Computed values

We ran r²SCAN on HSE06 geometries on a defect pair of an interstitial hydrogen atom and an interstitial hydrogen atom in beta-silicon nitride (P6₃/m, No. 176) (charge -1, spin 1/2, about Cs symmetry, nucleus: N with 3 Si at 1.71 to 1.75 Å, 1.75 Å from the atom with the most spin, mean of 2 alike, the lower in isotropic coupling's size of 2 such) (remark: this charge is never the stable one; in a test radical the isotropic part was over 25% off the all-electron value) and found that its ¹⁴N isotropic hyperfine coupling constant is 12.5 MHz and its dipolar hyperfine coupling T of ¹⁴N (A∥ = A_iso + 2T) is 1.23 MHz.